Calculated properties

Compound  System  Theory  Remark  Result
reaction AlCpI2* → AlI2* + (Cp)* on Al/Rh-terminated RhAl(110)  -  r²SCAN+rVV10//rev-vdW-DF2  this method puts whole depositions too far uphill; a pose with a barely broken bond is lower  ΔE_rxn (species adsorbed separately) 0.23 eV
non-crystalline In-Ga oxide of metal composition In:Ga = 1:1  In atom (neighbours O at 2.06, 2.09, 2.12, 2.15 and 2.39 Å; nearest metal In at 3.29 Å; 2.2 Å from the defect) at an O vacancy (charge +2; the missing O was bonded to 2 In and 1 Ga; nearest metals In at 2.2 Å, In at 2.2 Å, Ga at 2.3 Å, Ga at 3.5 Å and Ga at 3.5 Å)  r²SCAN  not checked against measurements; a learned potential made the glass; without the cell's charged background, about 0.2 eV higher per unit of positive charge; with the core hole its sign may differ  initial-state contribution to the In 1s binding energy shift from the average over In atoms in the defect-free film 0.76 eV; change in the atom's initial-state In 1s binding energy on introducing the defect 0.96 eV
first transition state in the aqueous cleavage of the Si-O bond of Si(CH3)2F-OSiH3 (a cluster model of a low-k organosilicate) by HF  3 further explicit waters, etchant at 1 mol/L, associative path; at this point: Si-F forms and 2 H transfers  ωB97M-V/SMD//B3LYP-D4  -  Wiberg bond index (WBI) for the Si-O bond to the departing group 0.66; charge of the central Si in Knizia's intrinsic atomic orbital scheme 1.73 e; charge of the departing O atom in the intrinsic atomic orbital basis -0.99 e; bond order (Wiberg) of the nascent Si–F bond 0.32
NH₂⁺ + Mo(NH₂)₂ + 2e⁻ fragmentation channel of gas-phase Mo(NH₂)₃ under electron impact  -  ωB97M-V//ωB97X-D3(BJ)  not checked against measurements  thermodynamic threshold energy at 0 K 14.71 eV
non-crystalline In-Ga oxide of metal composition In:Ga = 2:1  Ga atom (bonded to 5 O at 1.83 to 2.05 Å), defect-free, quenched sample 1  LAK on r²SCAN geometries  such values missed their lab check; a learned potential made the glass; the sign means little, as η is near 1  quadrupole interaction constant C_Q of the ⁷¹Ga nucleus 13.3 MHz
single gas-phase pair of neutral K and Cr atoms  lowest electronic state found, head-on collision, by centre-of-mass energy  scalar-relativistic CCSD(T)  not checked against measurements; less sure, as one determinant describes the pair poorly  distance of closest approach at 1 eV 2.134 Å; distance of closest approach at 3 eV 1.863 Å
interstitial O at the asymmetric 52.2° grain boundary (3 -4 0)/(2 -11 10) (Σ75) in bcc Mo  site ranked 88 of 142 from the most stable by a learned potential, 0.67 solute atoms per nm²  LAK + Landauer transport  the same calculation in r2SCAN missed its lab check on pure metals' clean boundaries  solute-induced increase in specific grain boundary resistance 0.043 fΩ m²; AR 1.04 fΩ m²; R̄ (incident from (3 4̄ 0) grain) 54.6 %; R̄ (incident from (2 1̄1 10) grain) 53.9 %; G/A (Landauer) 0.5203 ×10¹⁵ S/m²
SiH3(NMe2) adsorbed on hydroxylated wurtzite ZnO(0001), with 5.6 bridging OH per nm²  coverage 0.92 per nm², intact  rev-vdW-DF2//r²SCAN+rVV10  not checked against measurements; the slab has an unscreened polarization field; a bond of the surface opens  adsorption energy (negative if bound) -1.49 eV
gas-phase dissociation LaHEt2 → LaHEt + C2H5  -  ωB97M-V//ωB97X-D3(BJ)  not checked against measurements  D_0 2.76 eV
amorphous phase of InGaZnO₄ (270 K/ps quench)  O atom (bonded to 1 In, 1 Ga and 1 Zn; 3.81 Å from the defect) at an O vacancy (charge +2; the missing O was bonded to 2 In, 1 Ga and 1 Zn; nearest metals In at 2.3 Å, Zn at 2.5 Å, In at 3.0 Å, Ga at 3.3 Å and Ga at 3.4 Å)  r²SCAN  not checked against measurements; a learned potential made the glass; includes a lasting rearrangement of the glass; without the cell's charged background, about 0.2 eV higher per unit of positive charge; with the core hole its sign may differ  initial-state contribution to the O 1s binding energy shift from the average over O atoms in the defect-free film -0.08 eV; change in the atom's initial-state O 1s binding energy on introducing the defect -0.05 eV
Ru atom dissolved interstitially in amorphous HfSiO₄  charge +2, Fermi level at mid-gap, mean over cells' lowest sites  HSE06 on r²SCAN geometries  not checked against measurements; a learned potential made the glass  solution energy with a gas-phase Ru atom as reference -3.07 eV
gaseous NiCl2  -  r²SCAN-D4//PBE0-D3(BJ)  -  triplet → BS singlet spin-state energy ΔE 55.9 kJ mol⁻¹